Computed values

Sc3Cu3Sb4 (space group I-43d, No. 220)
functional: HSE06 hybrid DFT
calculated minimum direct band gap: 0.64 eV

CuAlGeSiAs4 (space group I-4, No. 82)
functional: HSE06 hybrid DFT
calculated minimum direct band gap: 1.52 eV
calculated SOC-corrected band gap: 1.21 eV
theoretical density: 4.70 g/cm³
decomposition energy (negative if stable): 1 meV per atom

TiNb3Te3I5 (space group Cm, No. 8)
functional: HSE06 hybrid DFT
calculated minimum direct band gap: 1.12 eV

Be2GeSiAs4 (space group I-4, No. 82)
functional: HSE06 hybrid DFT
calculated minimum direct band gap: 1.71 eV
calculated SOC-corrected band gap: 1.14 eV
theoretical density: 4.51 g/cm³
decomposition energy (negative if stable): 1 meV per atom

Ba2CaLa2Ce3O12 (space group Amm2, No. 38)
functional: HSE06 hybrid DFT
calculated minimum direct band gap: 3.96 eV

Ca2PbGeTe4 (space group Cmmm, No. 65)
functional: HSE06 hybrid DFT
calculated minimum direct band gap: 1.20 eV

Rh2O3 (space group Ia-3, No. 206)
functional: HSE06 hybrid DFT
calculated minimum direct band gap: 2.06 eV
theoretical density: 7.87 g/cm³
decomposition energy (negative if stable): 142 meV per atom
measured: Rh2O3 (III, Pbca): band gap 1.2 eV; Rh2O3 (hexagonal, R-3c): density 8.2 g/cm³ (298 K)

Ba3ScRuO6 (space group R-3c, No. 167)
functional: HSE06 hybrid DFT
calculated minimum direct band gap: 1.88 eV

Si (space group P42/ncm, No. 138)
functional: r²SCANh
calculated minimum direct band gap: 2.32 eV
theoretical density: 2.25 g/cm³
measured: Si (Fd-3m): density 2.3 g/cm³ (298 K, rounded value); Si (crystalline silicon, Fd-3m): smallest direct gap 3.35 eV (E0' transition)

MgZnNi3O8 (space group R-3m, No. 166)
functional: HSE06 hybrid DFT
calculated minimum direct band gap: 2.64 eV
theoretical density: 4.79 g/cm³
decomposition energy (negative if stable): 199 meV per atom

AgAuSiSe3 (space group Cc, No. 9)
functional: HSE06 hybrid DFT
calculated minimum direct band gap: 2.56 eV

Sr3PtAs2 (space group R-3c, No. 167)
functional: HSE06 hybrid DFT
calculated minimum direct band gap: 1.95 eV
theoretical density: 5.54 g/cm³